First-principles data

DFT-r2SCAN gives a Si dangling bond with two Ge back bonds and one O back bond near the interface between a HfO2/SiO2 stack and Si0.75Ge0.25(001) strained to the Si lattice constant (0.4 Å into the Si0.75Ge0.25 from interface 4, the lower (001) face of Si0.75Ge0.25 against SiO2, total charge 0, reaction: Si-H + H2S → Si-SH + H2) (remark: one path at one site in one model; not checked against measurements) an initial-state energy relative to the isolated neutral passivated site and gas-phase H2S of -0.48 eV and a transition-state energy relative to the isolated neutral passivated site and gas-phase H2S of 1.04 eV.